Relaxed structures from a DFT study of interstitial N at the threading edge (a-type) dislocation in GaN (P63mc)

They can include metastable forms and reference structures, such as a clean host or a free molecule. Learned potentials proposed many of the starting structures, and made any amorphous part.

The defect in the perfect supercell (Ga336N337, charge +3, net moment 0.4 μB), relaxed in r2SCAN:
673
Lattice="17.5099 -19.2996 0 20.6935 19.2996 0 0 0 10.3674" pbc="T T T"
Ga 22.305 -14.69 0.005
Ga 1.587 -0.929 0.001
Ga 4.784 -0.926 0.006
Ga 20.69 15.6 -0.001
N 17.066 -17.637 1.608
N 19.17 -14.613 1.949
N 11.142 -11.948 1.945
N 14.313 -11.932 1.944
N 20.73 -11.904 1.945
N 23.889 -11.937 1.948
N 9.55 -9.191 1.944
N 12.729 -9.183 1.944
N 15.915 -9.181 1.946
N 19.105 -9.178 1.947
N 22.298 -9.17 1.945
N 25.474 -9.185 1.944
N 7.958 -6.435 1.946
N 11.139 -6.43 1.945
N 14.323 -6.428 1.945
N 17.508 -6.426 1.945
N 20.695 -6.424 1.944
N 23.881 -6.424 1.943
N 27.061 -6.432 1.942
N 30.242 -6.44 1.942
N 9.548 -3.676 1.947
N 12.732 -3.674 1.945
N 15.916 -3.672 1.944
N 19.1 -3.671 1.943
N 22.285 -3.671 1.942
N 25.469 -3.673 1.941
N 28.649 -3.679 1.941
N 31.829 -3.689 1.942
N 36.567 -1.007 1.938
N 11.142 -0.918 1.947
N 14.324 -0.918 1.945
N 17.508 -0.917 1.943
N 20.692 -0.917 1.942
N 23.875 -0.917 1.941
N 27.057 -0.918 1.941
N 30.235 -0.922 1.941
N 33.412 -0.934 1.943
N 9.56 1.84 1.948
N 12.737 1.838 1.945
N 15.918 1.837 1.944
N 19.101 1.838 1.942
N 22.284 1.838 1.941
N 25.465 1.839 1.941
N 28.641 1.84 1.94
N 31.805 1.844 1.936
N 34.963 1.828 1.939
N 7.969 4.601 1.95
N 11.146 4.595 1.946
N 14.327 4.593 1.944
N 17.51 4.592 1.943
N 20.694 4.592 1.942
N 23.877 4.593 1.941
N 27.06 4.595 1.941
N 30.244 4.597 1.943
N 33.437 4.591 1.948
N 12.735 7.348 1.944
N 15.918 7.346 1.943
N 19.102 7.346 1.942
N 22.286 7.347 1.942
N 25.469 7.35 1.942
N 9.556 7.355 1.946
N 28.652 7.352 1.943
N 11.144 10.107 1.943
N 14.324 10.098 1.942
N 17.51 10.099 1.943
N 20.694 10.1 1.944
N 23.877 10.104 1.944
N 27.061 10.106 1.944
N 15.911 12.844 1.941
N 19.102 12.853 1.945
N 22.284 12.857 1.947
N 25.469 12.859 1.947
N 17.494 15.573 1.938
N 15.926 -14.686 1.956
N 22.304 -14.691 1.958
N 17.514 -11.93 1.954
N 6.365 -3.679 1.951
N 1.592 -0.922 1.967
N 4.776 -0.92 1.962
N 7.959 -0.919 1.952
N 6.396 1.849 1.951
N 3.236 1.853 1.962
N 20.693 15.615 1.953
N 23.877 15.605 1.95
N 17.943 -17.197 2.282
Ga 14.322 -15.617 2.595
Ga 20.732 -15.593 2.608
Ga 12.725 -12.859 2.587
Ga 15.896 -12.803 2.588
Ga 19.149 -12.762 2.593
Ga 22.307 -12.844 2.593
Ga 11.139 -10.105 2.584
Ga 14.318 -10.086 2.586
Ga 17.51 -10.077 2.589
Ga 20.711 -10.067 2.589
Ga 23.885 -10.096 2.586
Ga 27.064 -10.107 2.584
Ga 9.55 -7.352 2.584
Ga 28.649 -7.356 2.582
Ga 12.731 -7.343 2.584
Ga 15.916 -7.337 2.585
Ga 19.102 -7.334 2.585
Ga 22.291 -7.333 2.584
Ga 25.47 -7.346 2.583
Ga 4.785 -4.614 2.59
Ga 7.963 -4.6 2.587
Ga 11.142 -4.593 2.585
Ga 14.324 -4.589 2.584
Ga 17.508 -4.586 2.583
Ga 20.693 -4.585 2.583
Ga 23.877 -4.587 2.582
Ga 27.056 -4.596 2.581
Ga 30.232 -4.606 2.581
Ga 3.214 -1.888 2.597
Ga 31.806 -1.859 2.582
Ga 34.952 -1.93 2.585
Ga 6.382 -1.85 2.595
Ga 9.556 -1.841 2.588
Ga 12.735 -1.837 2.585
Ga 15.917 -1.834 2.583
Ga 19.1 -1.833 2.582
Ga 22.283 -1.833 2.582
Ga 25.464 -1.836 2.581
Ga 28.639 -1.843 2.58
Ga 4.857 0.912 2.601
Ga 7.987 0.916 2.592
Ga 11.152 0.918 2.587
Ga 14.328 0.92 2.584
Ga 17.51 0.921 2.583
Ga 20.692 0.921 2.582
Ga 23.873 0.921 2.581
Ga 27.049 0.919 2.58
Ga 30.212 0.913 2.582
Ga 33.334 0.897 2.584
Ga 6.391 3.688 2.596
Ga 9.562 3.678 2.588
Ga 12.738 3.676 2.585
Ga 15.919 3.675 2.583
Ga 19.102 3.675 2.582
Ga 22.285 3.676 2.581
Ga 25.467 3.676 2.581
Ga 28.646 3.678 2.581
Ga 31.825 3.682 2.584
Ga 7.971 6.441 2.588
Ga 11.147 6.433 2.585
Ga 14.327 6.43 2.583
Ga 17.51 6.429 2.582
Ga 20.694 6.429 2.582
Ga 23.877 6.43 2.581
Ga 27.059 6.433 2.582
Ga 30.239 6.437 2.583
Ga 12.733 9.184 2.583
Ga 15.917 9.182 2.582
Ga 19.101 9.181 2.582
Ga 22.286 9.182 2.583
Ga 25.469 9.186 2.583
Ga 28.651 9.189 2.583
Ga 14.317 11.931 2.582
Ga 17.506 11.931 2.582
Ga 20.693 11.931 2.585
Ga 23.879 11.936 2.586
Ga 27.063 11.94 2.585
Ga 15.894 14.667 2.583
Ga 19.098 14.678 2.587
Ga 22.285 14.682 2.592
Ga 20.69 17.431 2.603
Ga 17.569 -15.236 2.719
Ga 36.268 0.687 2.683
Ga 1.904 0.767 2.764
N 14.327 -15.623 4.539
N 12.737 -12.865 4.539
N 15.919 -12.856 4.539
N 22.289 -12.858 4.545
N 19.109 -12.848 4.545
N 11.144 -10.109 4.536
N 14.326 -10.102 4.538
N 17.511 -10.099 4.541
N 20.697 -10.094 4.54
N 23.878 -10.103 4.538
N 27.06 -10.109 4.537
N 9.551 -7.353 4.537
N 28.649 -7.355 4.534
N 12.734 -7.348 4.537
N 15.917 -7.345 4.537
N 19.101 -7.343 4.537
N 22.286 -7.342 4.537
N 25.467 -7.349 4.535
N 4.778 -4.601 4.542
N 7.959 -4.597 4.54
N 11.142 -4.594 4.537
N 14.325 -4.591 4.536
N 17.508 -4.589 4.536
N 20.692 -4.589 4.535
N 23.876 -4.59 4.534
N 27.057 -4.596 4.533
N 30.238 -4.602 4.533
N 35.007 -1.855 4.533
N 3.188 -1.848 4.548
N 6.368 -1.84 4.546
N 9.551 -1.839 4.54
N 12.733 -1.837 4.537
N 15.917 -1.835 4.536
N 19.1 -1.834 4.535
N 22.284 -1.835 4.534
N 25.466 -1.837 4.533
N 28.647 -1.841 4.533
N 31.828 -1.847 4.534
N 7.965 0.917 4.544
N 11.145 0.918 4.539
N 14.326 0.919 4.536
N 17.509 0.92 4.535
N 20.693 0.92 4.534
N 23.876 0.92 4.533
N 27.057 0.918 4.533
N 30.237 0.915 4.533
N 33.417 0.91 4.53
N 36.602 0.902 4.543
N 6.373 3.677 4.548
N 9.553 3.675 4.54
N 12.735 3.675 4.537
N 15.918 3.675 4.535
N 19.102 3.675 4.534
N 22.286 3.675 4.533
N 25.469 3.675 4.533
N 28.653 3.675 4.533
N 31.836 3.673 4.536
N 7.96 6.435 4.541
N 11.142 6.431 4.537
N 14.325 6.43 4.535
N 17.51 6.429 4.535
N 20.694 6.43 4.534
N 23.878 6.431 4.534
N 27.062 6.432 4.534
N 30.246 6.432 4.535
N 12.732 9.185 4.535
N 15.916 9.184 4.535
N 19.102 9.184 4.535
N 22.286 9.185 4.535
N 25.47 9.187 4.535
N 28.654 9.189 4.536
N 14.321 11.938 4.534
N 17.507 11.939 4.535
N 20.693 11.94 4.537
N 23.878 11.942 4.538
N 27.062 11.944 4.537
N 15.909 14.691 4.535
N 19.098 14.695 4.539
N 22.286 14.697 4.544
N 20.696 17.45 4.547
N 17.518 -15.591 4.595
N 20.703 -15.62 4.555
N 1.631 0.894 4.637
N 4.787 0.918 4.551
Ga 17.517 -17.464 5.173
Ga 15.881 -14.673 5.202
Ga 19.152 -14.665 5.214
Ga 22.311 -14.687 5.19
Ga 11.136 -11.942 5.176
Ga 14.316 -11.93 5.182
Ga 17.512 -11.925 5.185
Ga 20.711 -11.92 5.187
Ga 23.889 -11.935 5.181
Ga 9.549 -9.189 5.175
Ga 12.729 -9.182 5.177
Ga 15.916 -9.176 5.178
Ga 19.104 -9.174 5.179
Ga 22.293 -9.175 5.179
Ga 25.473 -9.185 5.176
Ga 7.96 -6.437 5.177
Ga 11.141 -6.431 5.176
Ga 14.324 -6.426 5.176
Ga 17.509 -6.423 5.176
Ga 20.694 -6.423 5.176
Ga 23.879 -6.426 5.175
Ga 27.059 -6.433 5.174
Ga 30.239 -6.441 5.173
Ga 6.372 -3.684 5.183
Ga 9.552 -3.678 5.179
Ga 12.734 -3.674 5.176
Ga 15.916 -3.672 5.175
Ga 19.1 -3.671 5.175
Ga 22.284 -3.671 5.174
Ga 25.467 -3.674 5.173
Ga 28.646 -3.68 5.173
Ga 31.825 -3.69 5.174
Ga 1.599 -0.977 5.224
Ga 36.604 -0.976 5.187
Ga 4.787 -0.928 5.192
Ga 7.966 -0.922 5.184
Ga 11.145 -0.92 5.178
Ga 14.326 -0.918 5.176
Ga 17.508 -0.917 5.175
Ga 20.692 -0.917 5.174
Ga 23.874 -0.918 5.173
Ga 27.055 -0.92 5.173
Ga 30.232 -0.925 5.173
Ga 33.409 -0.935 5.176
Ga 6.391 1.842 5.191
Ga 9.561 1.839 5.181
Ga 12.737 1.837 5.177
Ga 15.918 1.837 5.175
Ga 19.101 1.837 5.174
Ga 22.284 1.837 5.173
Ga 25.464 1.838 5.173
Ga 28.641 1.838 5.173
Ga 31.813 1.839 5.177
Ga 3.238 1.86 5.229
Ga 34.979 1.852 5.181
Ga 7.972 4.601 5.183
Ga 11.147 4.595 5.178
Ga 14.327 4.592 5.176
Ga 17.51 4.591 5.174
Ga 20.694 4.591 5.173
Ga 23.876 4.593 5.173
Ga 27.058 4.595 5.173
Ga 30.236 4.598 5.174
Ga 33.411 4.604 5.179
Ga 12.735 7.348 5.176
Ga 15.918 7.345 5.174
Ga 19.102 7.345 5.174
Ga 22.286 7.346 5.174
Ga 25.469 7.348 5.174
Ga 9.556 7.355 5.178
Ga 28.65 7.352 5.174
Ga 11.142 10.107 5.175
Ga 14.324 10.099 5.174
Ga 17.508 10.097 5.174
Ga 20.694 10.098 5.175
Ga 23.878 10.1 5.176
Ga 27.061 10.104 5.176
Ga 15.911 12.848 5.175
Ga 19.099 12.847 5.177
Ga 22.286 12.849 5.179
Ga 25.472 12.855 5.179
Ga 17.498 15.593 5.18
Ga 20.691 15.592 5.185
Ga 23.884 15.601 5.188
N 17.5 -17.462 7.146
N 15.902 -14.689 7.139
N 19.122 -14.685 7.149
N 22.291 -14.698 7.142
N 11.142 -11.947 7.128
N 14.323 -11.941 7.133
N 17.51 -11.941 7.136
N 20.701 -11.935 7.137
N 23.881 -11.942 7.133
N 9.55 -9.19 7.128
N 12.732 -9.186 7.129
N 15.917 -9.184 7.131
N 19.102 -9.182 7.131
N 22.29 -9.181 7.13
N 25.471 -9.187 7.128
N 7.958 -6.434 7.13
N 11.14 -6.431 7.129
N 14.324 -6.429 7.129
N 17.509 -6.427 7.129
N 20.694 -6.427 7.128
N 23.879 -6.428 7.127
N 27.061 -6.433 7.126
N 30.243 -6.439 7.126
N 6.365 -3.678 7.135
N 9.549 -3.676 7.131
N 12.732 -3.674 7.129
N 15.916 -3.673 7.128
N 19.1 -3.672 7.127
N 22.285 -3.672 7.126
N 25.468 -3.674 7.125
N 28.65 -3.678 7.125
N 31.832 -3.684 7.126
N 36.603 -0.955 7.121
N 4.772 -0.92 7.145
N 7.957 -0.919 7.136
N 11.141 -0.919 7.131
N 14.324 -0.918 7.128
N 17.508 -0.917 7.127
N 20.692 -0.917 7.126
N 23.876 -0.918 7.125
N 27.058 -0.919 7.125
N 30.239 -0.922 7.125
N 33.421 -0.926 7.126
N 6.372 1.84 7.142
N 9.553 1.839 7.133
N 12.734 1.838 7.129
N 15.917 1.837 7.127
N 19.101 1.837 7.126
N 22.284 1.838 7.125
N 25.467 1.838 7.125
N 28.647 1.838 7.125
N 31.825 1.838 7.127
N 34.991 1.844 7.117
N 7.962 4.598 7.134
N 11.143 4.594 7.13
N 14.326 4.593 7.128
N 17.509 4.592 7.127
N 20.693 4.592 7.126
N 23.877 4.593 7.125
N 27.06 4.595 7.125
N 30.243 4.595 7.127
N 33.426 4.596 7.132
N 12.734 7.349 7.128
N 15.918 7.347 7.127
N 19.102 7.347 7.126
N 22.286 7.348 7.126
N 25.469 7.35 7.126
N 9.553 7.353 7.13
N 28.653 7.351 7.127
N 11.143 10.107 7.127
N 14.325 10.102 7.126
N 17.509 10.101 7.127
N 20.693 10.102 7.128
N 23.877 10.104 7.128
N 27.061 10.107 7.128
N 15.915 12.854 7.126
N 19.1 12.856 7.129
N 22.284 12.859 7.132
N 25.468 12.861 7.131
N 17.503 15.606 7.129
N 20.691 15.613 7.137
N 23.877 15.617 7.14
N 1.591 -0.943 7.16
N 3.202 1.849 7.164
Ga 17.511 -15.57 7.717
Ga 1.627 0.896 7.728
Ga 36.552 0.88 7.683
Ga 14.31 -15.617 7.775
Ga 20.715 -15.608 7.795
Ga 12.727 -12.858 7.769
Ga 22.296 -12.852 7.776
Ga 15.912 -12.838 7.779
Ga 19.11 -12.831 7.78
Ga 11.14 -10.105 7.768
Ga 14.322 -10.094 7.769
Ga 17.51 -10.09 7.771
Ga 20.699 -10.088 7.771
Ga 23.882 -10.1 7.77
Ga 27.062 -10.107 7.768
Ga 9.55 -7.352 7.768
Ga 28.65 -7.355 7.765
Ga 12.732 -7.345 7.768
Ga 15.916 -7.341 7.768
Ga 19.102 -7.339 7.768
Ga 22.287 -7.34 7.768
Ga 25.469 -7.348 7.766
Ga 4.782 -4.607 7.774
Ga 7.962 -4.599 7.771
Ga 11.142 -4.593 7.769
Ga 14.325 -4.589 7.768
Ga 17.508 -4.587 7.767
Ga 20.693 -4.587 7.766
Ga 23.876 -4.589 7.766
Ga 27.057 -4.596 7.765
Ga 30.235 -4.604 7.764
Ga 3.199 -1.859 7.791
Ga 31.819 -1.851 7.764
Ga 34.993 -1.868 7.766
Ga 6.376 -1.845 7.776
Ga 9.554 -1.84 7.771
Ga 12.734 -1.836 7.769
Ga 15.917 -1.834 7.767
Ga 19.1 -1.833 7.766
Ga 22.284 -1.834 7.765
Ga 25.465 -1.837 7.764
Ga 28.643 -1.842 7.764
Ga 4.801 0.912 7.791
Ga 7.971 0.917 7.775
Ga 11.147 0.919 7.77
Ga 14.327 0.92 7.768
Ga 17.509 0.921 7.766
Ga 20.692 0.921 7.765
Ga 23.874 0.92 7.764
Ga 27.053 0.918 7.764
Ga 30.227 0.914 7.763
Ga 33.396 0.907 7.764
Ga 6.38 3.681 7.778
Ga 9.557 3.677 7.772
Ga 12.736 3.676 7.768
Ga 15.918 3.675 7.767
Ga 19.102 3.675 7.766
Ga 22.285 3.676 7.765
Ga 25.467 3.676 7.764
Ga 28.647 3.676 7.765
Ga 31.825 3.678 7.766
Ga 7.965 6.438 7.771
Ga 11.145 6.433 7.769
Ga 14.327 6.43 7.767
Ga 17.51 6.429 7.766
Ga 20.694 6.43 7.765
Ga 23.877 6.431 7.765
Ga 27.059 6.433 7.765
Ga 30.24 6.436 7.766
Ga 12.733 9.186 7.766
Ga 15.917 9.183 7.766
Ga 19.101 9.182 7.766
Ga 22.286 9.183 7.766
Ga 25.469 9.186 7.766
Ga 28.652 9.19 7.767
Ga 14.32 11.936 7.765
Ga 17.506 11.934 7.766
Ga 20.693 11.935 7.768
Ga 23.878 11.938 7.769
Ga 27.063 11.942 7.769
Ga 15.904 14.685 7.765
Ga 19.096 14.684 7.77
Ga 22.287 14.688 7.774
Ga 20.688 17.435 7.785
N 36.544 0.872 9.639
N 14.332 -15.63 9.733
N 17.514 -15.594 9.698
N 20.696 -15.619 9.748
N 12.736 -12.868 9.723
N 15.92 -12.861 9.733
N 22.288 -12.861 9.728
N 19.105 -12.85 9.73
N 11.144 -10.109 9.72
N 14.326 -10.103 9.721
N 17.51 -10.1 9.724
N 20.696 -10.095 9.722
N 23.878 -10.104 9.722
N 27.059 -10.11 9.72
N 9.551 -7.352 9.721
N 28.649 -7.356 9.718
N 12.733 -7.349 9.72
N 15.917 -7.346 9.721
N 19.101 -7.343 9.721
N 22.285 -7.343 9.719
N 25.467 -7.35 9.719
N 4.775 -4.598 9.726
N 7.958 -4.596 9.724
N 11.141 -4.594 9.721
N 14.324 -4.591 9.72
N 17.508 -4.589 9.719
N 20.692 -4.589 9.719
N 23.875 -4.59 9.717
N 27.057 -4.596 9.717
N 30.237 -4.603 9.717
N 35 -1.86 9.718
N 3.178 -1.836 9.745
N 6.365 -1.839 9.73
N 9.549 -1.838 9.724
N 12.733 -1.837 9.721
N 15.916 -1.835 9.719
N 19.1 -1.834 9.718
N 22.284 -1.835 9.717
N 25.466 -1.837 9.716
N 28.646 -1.842 9.716
N 31.824 -1.848 9.717
N 1.588 0.918 9.715
N 4.773 0.919 9.742
N 7.96 0.918 9.727
N 11.143 0.918 9.722
N 14.325 0.919 9.72
N 17.509 0.92 9.719
N 20.692 0.92 9.717
N 23.875 0.92 9.716
N 27.056 0.918 9.716
N 30.234 0.914 9.716
N 33.409 0.908 9.718
N 6.369 3.678 9.73
N 9.551 3.675 9.724
N 12.734 3.675 9.721
N 15.918 3.675 9.719
N 19.102 3.675 9.718
N 22.286 3.675 9.717
N 25.469 3.675 9.717
N 28.653 3.675 9.717
N 31.837 3.675 9.72
N 7.96 6.435 9.724
N 11.142 6.431 9.721
N 14.325 6.43 9.719
N 17.51 6.429 9.718
N 20.694 6.43 9.718
N 23.878 6.431 9.717
N 27.062 6.432 9.718
N 30.246 6.433 9.719
N 12.731 9.185 9.718
N 15.916 9.184 9.718
N 19.102 9.184 9.718
N 22.286 9.186 9.719
N 25.47 9.188 9.719
N 28.654 9.189 9.719
N 14.32 11.938 9.717
N 17.508 11.939 9.719
N 20.693 11.94 9.721
N 23.877 11.943 9.722
N 27.061 11.945 9.721
N 15.907 14.689 9.716
N 19.099 14.695 9.723
N 22.283 14.7 9.727
N 20.689 17.458 9.741
Ga 17.452 -17.468 9.908
Ga 36.587 -0.959 10.34
Ga 31.811 1.838 10.349
Ga 34.985 1.83 10.336
Ga 15.911 -14.689 10.358
Ga 19.122 -14.675 10.357
Ga 11.137 -11.943 10.359
Ga 14.316 -11.932 10.357
Ga 17.511 -11.925 10.365
Ga 20.709 -11.922 10.36
Ga 23.888 -11.937 10.363
Ga 9.549 -9.19 10.359
Ga 12.73 -9.182 10.359
Ga 15.915 -9.177 10.36
Ga 19.104 -9.174 10.361
Ga 22.292 -9.175 10.36
Ga 25.472 -9.185 10.359
Ga 7.959 -6.436 10.361
Ga 11.141 -6.431 10.36
Ga 14.324 -6.426 10.359
Ga 17.509 -6.424 10.359
Ga 20.694 -6.423 10.359
Ga 23.878 -6.426 10.358
Ga 27.059 -6.433 10.357
Ga 30.239 -6.442 10.356
Ga 6.37 -3.683 10.365
Ga 9.552 -3.678 10.362
Ga 12.733 -3.674 10.36
Ga 15.916 -3.672 10.359
Ga 19.1 -3.671 10.358
Ga 22.284 -3.671 10.357
Ga 25.466 -3.674 10.356
Ga 28.646 -3.681 10.356
Ga 31.824 -3.691 10.355
Ga 7.964 -0.921 10.365
Ga 11.144 -0.919 10.362
Ga 14.325 -0.918 10.359
Ga 17.508 -0.918 10.358
Ga 20.692 -0.917 10.357
Ga 23.874 -0.918 10.356
Ga 27.054 -0.92 10.355
Ga 30.23 -0.925 10.355
Ga 33.405 -0.936 10.352
Ga 3.194 1.845 10.365
Ga 6.382 1.843 10.365
Ga 9.558 1.839 10.363
Ga 12.737 1.837 10.36
Ga 15.918 1.837 10.359
Ga 19.101 1.837 10.357
Ga 22.283 1.837 10.356
Ga 25.464 1.838 10.356
Ga 28.64 1.838 10.355
Ga 7.97 4.601 10.364
Ga 11.146 4.595 10.361
Ga 14.327 4.592 10.359
Ga 17.51 4.591 10.358
Ga 20.693 4.591 10.357
Ga 23.877 4.593 10.356
Ga 27.058 4.595 10.356
Ga 30.237 4.598 10.357
Ga 33.417 4.601 10.361
Ga 12.735 7.348 10.359
Ga 15.918 7.345 10.358
Ga 19.102 7.345 10.358
Ga 22.286 7.346 10.357
Ga 25.469 7.349 10.357
Ga 9.555 7.354 10.361
Ga 28.65 7.352 10.357
Ga 11.142 10.107 10.358
Ga 14.323 10.099 10.357
Ga 17.509 10.097 10.358
Ga 20.694 10.098 10.358
Ga 23.878 10.101 10.359
Ga 27.061 10.105 10.359
Ga 15.91 12.847 10.356
Ga 19.099 12.848 10.359
Ga 22.285 12.852 10.362
Ga 25.47 12.857 10.361
Ga 17.495 15.591 10.352
Ga 23.878 15.607 10.364
